First-principles data

Calculations on Hf2Ta2CN3 (space group P4mm) (on the lattice of Hf2Zr2CN3) with optB88-vdW yield a DOS within ~0.2 eV of E<sub>F</sub> of 0.357 states/eV per atom.
With optB86b-vdW, we obtain for RbCsAg3AuSb2 (space group Cm) an enthalpy of formation of -0.12 eV atom⁻¹.
With rVV10, we obtain for AlAsGa<sub>3</sub>P<sub>3</sub> (space group No. 6) (remark: doubtful: it includes the strain energy of another functional's geometry) an enthalpy of formation of -0.43 eV atom⁻¹.
With OFR2, we obtain for BaSrCa2Ni4Si4 (space group I4mm) a mean atomic volume of 21.7 Å^3/atom.
With LDA, we obtain for Al3P2Sb (space group I-4m2) (+2% biaxial strain in the (001) plane) a strain energy of 5.895 meV atom⁻¹ and a half-trace of the in-plane stress tensor (compression negative) of 2.087 GPa.
Calculations on I<sub>6</sub>MnNa<sub>2</sub>Sn (space group No. 146) with r²SCAN yield a net magnetization of 0.50 Bohr magnetons per atom.
With PBEsol, we obtain for GeLaNPt (space group No. 129) a phonon-limited basal-plane resistivity at 300 K of 64.06 μΩ cm, a phonon contribution to the c-axis resistivity at 300 K of 37.92 μΩ cm, an e-ph coupling constant of 0.424 and an electronic mean free path at T = 300 K of 4.840 nm.
With HSE06, we obtain for Ge<sub>4</sub>Sn (space group No. 12) (remark: doubtful: it includes the strain energy of another functional's geometry) an enthalpy of formation of 0.04 eV atom⁻¹.